Computed values

DFT-PBEsol predicts that AuAgCuPt<sub>2</sub>Ba (Cccm, #66) (m/n superlattice, m = 1, n = 1) has a transverse elastic wave velocity in the polycrystal of 1.860 km s⁻¹ and an elastic-constant Debye temperature T<sub>D</sub> of 230.9 K.
PET-OMat-S (machine-learned potential) gives BAl<sub>2</sub>PSb<sub>2</sub> (Imm2, #44) a transverse elastic wave velocity in the polycrystal of 2.978 km s⁻¹ and an elastic-constant Debye temperature T<sub>D</sub> of 348.2 K.
DFT-PBEsol predicts that MnCuCo4Sn2 (P4/mmm) (1 + 1 superlattice) has a transverse elastic wave velocity in the polycrystal of 2.715 km s⁻¹ and an elastic-constant Debye temperature T<sub>D</sub> of 388.8 K.